DFT results

r2SCAN predicts that trigonal CdAgCl3 (No. 162) (constrained to the MgAgCl3 lattice) has a mean electronic relative permittivity of 3.694, a long-wavelength refractive index (mean over directions) of 1.922 and a birefringence (extraordinary less ordinary index) of -0.092. PBEsol predicts that Cs2AgCl7 (I4/mmm) (+0.8% uniaxial strain along [001]) (remark: doubtful) has a mean electronic relative permittivity of 5.750 and a long-wavelength refractive index (mean over directions) of 2.398. PBEsol gives trigonal CdPbTeO6 (No. 149) (remark: doubtful) a mean electronic relative permittivity of 5.171 and a long-wavelength refractive index (mean over directions) of 2.274. PBEsol gives monoclinic ordered CuAl0.5In0.5W2O8 (No. 5) (remark: doubtful) a mean electronic relative permittivity of 8.477 and a long-wavelength refractive index (mean over directions) of 2.912. PBEsol predicts that SrBaAsCl (R3m) (remark: doubtful) has a mean electronic relative permittivity of 6.202, a mean lattice thermal conductivity at 300 K of 1.137 W/(m K), a lattice thermal conductivity across the c axis at 300 K of 1.372 W/(m K), a lattice thermal conductivity along the c axis at 300 K of 0.666 W/(m K), a mean lattice thermal conductivity at 300 K with a single isotope of each element of 1.139 W/(m K) and a long-wavelength refractive index (mean over directions) of 2.490. r2SCAN gives tetragonal BaTe3 (No. 113) (remark: doubtful) a mean electronic relative permittivity of 10.40 and a long-wavelength refractive index (mean over directions) of 3.225. PBEsol predicts that orthorhombic LuScS2F2 (No. 74) (remark: doubtful) has a mean electronic relative permittivity of 7.491 and a long-wavelength refractive index (mean over directions) of 2.737. N12 predicts that AgAuAl2S4 (I-4) has a mean electronic relative permittivity of 6.091 and a long-wavelength refractive index (mean over directions) of 2.468. In the lab, MgGeO3 (phase not stated) shows a refractive index of 1.741 (at 589 nm, least principal value). r2SCAN+D3(BJ) gives clinopyroxene MgGeO3 (No. 15) a mean electronic relative permittivity of 3.167 and a long-wavelength refractive index (mean over directions) of 1.780. PBEsol predicts that monoclinic InGaAlN3 (No. 8) (remark: doubtful) has a mean electronic relative permittivity of 6.209, a mean lattice thermal conductivity at 300 K of 69.77 W/(m K), a mean lattice thermal conductivity at 300 K with a single isotope of each element of 71.39 W/(m K) and a long-wavelength refractive index (mean over directions) of 2.492. PBEsol predicts that CsPbBr3 (I4/mcm) has a mean electronic relative permittivity of 4.649 and a long-wavelength refractive index (mean over directions) of 2.156. r2SCAN+D4 predicts that Rb2K3LiO2Te (Pmm2) (remark: doubtful) has a mean electronic relative permittivity of 3.146 and a long-wavelength refractive index (mean over directions) of 1.774. r2SCAN predicts that Ga3AlP2As2 (R3m) (+2% biaxial strain in the (11-20) plane) (remark: doubtful) has a mean electronic relative permittivity of 9.884 and a long-wavelength refractive index (mean over directions) of 3.144. r2SCAN predicts that triclinic CaMg3Bi2N6 (No. 1) (remark: doubtful) has a mean electronic relative permittivity of 6.558 and a long-wavelength refractive index (mean over directions) of 2.561. PBEsol predicts that monoclinic Cs2RbIr3S6 (No. 8) has a mean electronic relative permittivity of 9.374 and a long-wavelength refractive index (mean over directions) of 3.062. r2SCAN+D3(BJ)-ATM predicts that tetragonal AgCd2GaSe4 (No. 121) (remark: doubtful) has a mean electronic relative permittivity of 7.083 and a long-wavelength refractive index (mean over directions) of 2.662. PBEsol gives rhombohedral RbCa2O6At (No. 148) (constrained to the RbSr2O6At lattice) (remark: doubtful) a mean electronic relative permittivity of 3.763 and a long-wavelength refractive index (mean over directions) of 1.940. LDA predicts that trigonal SrSbBiO6 (No. 149) has a mean electronic relative permittivity of 3.909, a long-wavelength refractive index (mean over directions) of 1.977 and a birefringence (extraordinary less ordinary index) of -0.269. PBEsol predicts that orthorhombic Mg3Hf2ZrO9 (No. 65) (remark: doubtful) has a mean electronic relative permittivity of 4.628 and a long-wavelength refractive index (mean over directions) of 2.151. r2SCAN+D3(BJ) predicts that rhombohedral Ba2LaTaSe6 (No. 148) (remark: doubtful) has a mean electronic relative permittivity of 8.887 and a long-wavelength refractive index (mean over directions) of 2.981. r2SCAN predicts that MgLi2TiSe4 (I-4) has a mean electronic relative permittivity of 4.928, a long-wavelength refractive index (mean over directions) of 2.220 and a birefringence (extraordinary less ordinary index) of 0.041. r2SCAN gives KAgBr2 (P4/nmm) a mean electronic relative permittivity of 3.177, a long-wavelength refractive index (mean over directions) of 1.782 and a birefringence (extraordinary less ordinary index) of -0.061. LDA gives rhombohedral ZnPbF6 (No. 148) a mean electronic relative permittivity of 2.905 and a long-wavelength refractive index (mean over directions) of 1.704. PBEsol predicts that monoclinic ordered CaIn1.5Ga0.5Te4 (No. 6) (remark: doubtful) has a mean electronic relative permittivity of 11.50 and a long-wavelength refractive index (mean over directions) of 3.391.